First-principles data

SrAlSi5O2N7 (space group P1) | r²SCAN | E(VB) − E(VB−1) 0.47 eV
Tl3TbAc2Te6 (space group C2/m) | r2SCAN+rVV10 | E(VB) − E(VB−1) 0.83 eV
Li2Se2O7 (space group Pnma) | r²SCAN | E(VB) − E(VB−1) 0.00 eV
RbLi2Be2F7 (space group P2_1/c) | r²SCAN | E(VB) − E(VB−1) 0.00 eV
C6H12O4·H2O (space group C2) | r2SCAN+rVV10 | E(VB) − E(VB−1) 0.18 eV
Ta3TeI7 (space group P6_3mc) | r2SCAN+rVV10 | E(VB) − E(VB−1) 0.00 eV
C16H13N3O4 (space group P-1) | r2SCAN+rVV10 | E(VB) − E(VB−1) 0.11 eV
Cs2OsO2F4 (space group I4/mmm) | r²SCAN | E(VB) − E(VB−1) 2.22 eV
Li4RhF7 (space group F-43m) | r²SCAN | E(VB) − E(VB−1) 0.00 eV
Ba3Y2H2O5 (space group Imm2) | r²SCAN | E(VB) − E(VB−1) 0.07 eV
La2NHTe (space group I-4m2) | r²SCAN | E(VB) − E(VB−1) 0.00 eV
Ce5Y2O13 (space group R3m) | r²SCAN | E(VB) − E(VB−1) 0.08 eV
C32H34 (space group P-1) | r2SCAN+rVV10 | E(VB) − E(VB−1) 0.23 eV
In2HfBr5Cl (space group I4mm) | r2SCAN+rVV10 | E(VB) − E(VB−1) 0.23 eV
LiAuI2 (space group R-3m) | r2SCAN+rVV10 | E(VB) − E(VB−1) 0.00 eV
vacancy-ordered double perovskite K2PdCl6 (space group Fm-3m) | r²SCAN | E(VB) − E(VB−1) 0.00 eV